First-principles data

formula	space group	case	functional	remark	result	expt.
rock salt yttrium(III) nitride	#225	+1.6% biaxial strain in the (110) plane	DFT (LDA)	-	calculated band gap 0.0 eV	unstrained YN (Fm-3m): band gap 1.5 eV
elemental silicon (Si)	-	-	WC	-	calculated band gap 0.5 eV	band gap 1.11 eV (diamond structure)
orthorhombic Mg$_2$Pb$_2$ZnSe$_5$	#44	-	DFT-r2SCAN	doubtful	hole mass (harmonic mean over directions) 0.610 m_e	-
trigonal Pt$_3$SSe$_2$Te$_3$	#156	-	BEEF-vdW	-	density of states within about 0.2 eV of the Fermi level 0.316 states/eV per atom	-